DFT results

With DFT (PBEsol), we obtain for Hf₂Nb₃WN₆ (P3m1, no. 156) a N(E) within ~0.4 eV of E_F of 0.318 states/eV per atom.